When H atom loss from gas-phase CuH$_{2}$⁻ to give CuH⁻ is calculated with ωB97M-V//ωB97X-D3(BJ) (remark: not checked against measurements; the double hybrid and the other functionals disagree), the reaction energy for dissociation at 0 K is 3.48 eV.
When the reaction SiH2I2(g) → SiH2I* + I* (dissociative adsorption) at two neighbouring rebonded atoms at a step's foot (bare Si and bare Si) on H-covered Si(001)-(2×1) with rebonded SB step edges, apart from the reacting sites (surface supercell of 4.73 nm²) is calculated with RPBE//r2SCAN+rVV10 (remark: not checked against measurements), the adsorption energy before reaction, E(adsorbed) − E(separated) is -0.05 eV and the ΔE$_{rxn}$ from the separated reactants to the product is -1.89 eV.
We ran r2SCAN on r2SCAN+rVV10 geometries on one Ar atom in a-SiO$_{2}$ (normal density, bond-switching model) (one amorphous cell, at its Si7O7 ring bottleneck, nearest atom 2.22 Å from the center in the gas-free matrix, minimum penetrant–matrix distance Ar–O 2.62 Å) (remark: the same calculation in r2SCAN+rVV10 missed its lab check on average over such films; the glass is a bond-switching model) and found that its percolation barrier for permeation through the glass, measured from the free gas is 1.54 eV and its activation energy for diffusion, from the most stable site to the top of the easiest path through the glass is 1.62 eV.
When IrH(CO)$_{4}$(ads) → Ir(CO)$_{4}$(ads) + H(ads) on the Ir(111) surface is calculated with RPBE//rev-vdW-DF2 (remark: it probably has a faster way to split; only an estimate, as no saddle converged; a reactant or product has no intact minimum), the saddle-point energy with respect to the gaseous reactant is -1.62 eV.
We ran r²SCAN on the Mg$_{\mathrm{Si}}$–Si$_{\mathrm{N}}$ center in beta-silicon nitride (defect charge +3, near-Cs geometry, strictly C1) (remark: may depend on the cell's size and k-points) and found that its average distance between the defect Si atom and 3 neighboring N atoms is 1.708 Å and its net spin magnetic moment is 0 μ_B.
When antipolar orthorhombic (Pbca) ZrO2 with Gd on 6.25% of the cation sites and compensating vacancies on 1.56% of the O sites (clamped to the polar phase's (001) plane at -3% biaxial strain, in its own lowest orientation, one quasi-random Zr30Gd2O63 cell) is calculated with DFT-LDA (remark: not checked against measurements), the shortest edge length of the pseudo-cubic unit cell is 4.891 Å, the b$_{pc}$ (a$_{pc}$ ≤ b$_{pc}$ ≤ c$_{pc}$) is 5.059 Å and the largest of the three pseudocubic cell lengths is 5.277 Å.
We ran HSE on a Si atom (bonded to 2 Ge at 2.36 to 2.37 Å and 1 Si at 2.39 Å; 0.0 Å from the defect's centre; 0.6 Å into the Si0.75Ge0.25 from the Si0.75Ge0.25/SiO2 interface at the channel's lower face) at a Si dangling bond (backed by two Ge and one Si) (charge 0; spin moment 1 μB; 0.6 Å into the Si0.75Ge0.25 from the Si0.75Ge0.25/SiO2 interface at the channel's lower face) in a stack of HfO$_{2}$/SiO$_{2}$ on s-Si$_{0.75}$Ge$_{0.25}$(001) (pseudomorphic to Si) (remark: one small model of the interface; the alloy is an ordered stand-in) and found that its q_Si (IAO, ground state) is -0.01 e.
We ran rev-vdW-DF2 on the reaction CH2CHCHCHO* → CH2CHCHCO* + H* on Rh(211) (remark: not checked against measurements) and found that its ΔE of reaction with adsorbates at infinite separation is 0.14 eV.
We ran PBEsol ΔSCF on r2SCAN+rVV10 geometries on a Br atom (bonded to H, and to Ru of the surface) of intact adsorbed HBr on bare RuAl(110) (coverage 1.00 per nm²) (remark: its lab check passed, but had no case like this; at best metastable, as a reacted form is lower) and found that its Br 3d5/2 BE (vs. E$_{F}$, one-point calibration to experiment) is 70.68 eV.
When La on Hf's site in HfZrO4 (Pc) (polar orthorhombic phase, Hf and Zr in alternate (001) planes, charge -1, atom: Zr with 7 O at 2.02 to 2.35 Å, 3.7 Å from the defect) is calculated with HSE06 ΔSCF on r2SCAN geometries (remark: such values missed their lab check, which had only other elements), the Zr 3d BE shift vs. pristine crystal is -0.33 eV.
We ran r²SCAN on an interstitial O defect in a metal/orthorhombic Hf$_{0.5}$Zr$_{0.5}$O$_{2}$/metal sandwich with W(001) as both electrodes (distance to the outermost electrode plane 1.9 Å, interface 1, sheet density 7.5×10¹³ cm⁻²) (remark: one site in one model; not checked against measurements) and found that its defect formation energy at the electrode Fermi level, referenced to O$_{2}$ molecules is -5.08 eV.
When the reaction Si-O + HCl → Si-Cl + H-O of one molecule with one Si-O bond in fluorosilicate glass (SiOF) with 7% F (modelled as Si36F8O68) (at one 1.6 Å bond picked as typical, with the attacked Si bonded to 3 O and 1 F, and the leaving O to 2 Si at an angle of 136° to the bond) is calculated with r2SCAN+rVV10 (remark: barely checked against measurements; the glass is a bond-switching model; probably about 0.2 eV too low, to judge by coupled cluster on molecules; the highest of 2 saddles), the E$_{TS}$ (vs. free gas + empty glass) is 1.60 eV and the E$_{TS}$ − E(lowest state of the molecule beside the bond) is 0.79 eV.